DFT results

HSE06 at r²SCAN's lattice predicts that a phosphorus–hafnium defect pair (P_Si–Hf_Si) in alpha-quartz silicon dioxide (charge +1, C1 symmetry, atom: the defect's P, with 4 O as neighbours) has a highest local vibrational mode (LVM) frequency with only this atom allowed to move of 803 cm^-1.
DFT (r2SCAN) predicts that a titanium–carbon defect pair (Ti_Hf–C_O) in m-hafnia (charge +4, at a 3-fold site of O, C1 symmetry, atom: the defect's C, with 2 O and 2 Hf as neighbours) has a highest local vibrational mode (LVM) frequency with only this atom allowed to move of 1104 cm^-1, a second-highest vibrational wavenumber from the single-atom partial Hessian (all other atoms frozen) of 970 cm^-1 and a ν̃_E (softest axis, all other atoms fixed) of 520 cm^-1.
PBEsol at r²SCAN's lattice gives N on C's site next to O on C's site in 4H-SiC in P63mc (4H polytype, charge +1, C1 symmetry, atom: the defect's N, with 3 Si as neighbours) a highest local vibrational mode (LVM) frequency with only this atom allowed to move of 679 cm^-1.
PBEsol at r²SCAN's lattice predicts that a silicon–tin defect pair (Si_i–Sn_Si) in silicon (charge +2, C2v symmetry, atom: the defect's Si, with 9 Si and 1 Sn as neighbours) has an Einstein frequency along the stiffest axis (all other atoms fixed, 64-site supercell, single k-point) of 253 cm^-1.